Calculated properties

Compound; Symmetry; System; Functional; Result
Ni6In2N; P4/mmm; neutral Ni vacancy (12-fold site), 36-atom cell; MS-B86bl; electronic DOS in a window of about ±0.4 eV centered on the Fermi energy 0.713 states/eV per atom
Na2AgSbCl6; R3, rhombohedral; manganese at the silver position, 1 out of 4; r²SCAN; "cell length a 6.911 angstrom; length of lattice vector c 18.64 angstrom; doped-site bond distance d_avg, averaged over the 6 nearest neighbours 2.543 angstrom; atomic volume change ΔΩ/Ω_0 -0.353 %"
Cs2TiF4Cl2; C2/m, monoclinic; -; PBEsol; atomic volume 26.5 Å^3/atom
Pd5SnTeSe; Cmmm, orthorhombic; -; rev-vdW-DF2; "electronic DOS in a window of about ±0.4 eV centered on the Fermi energy 0.440 states/eV per atom; excess enthalpy over a mechanical mixture of I4/mmm Pd5SnTe2 and I4/mmm Pd5SnSe2 0.377 meV/atom"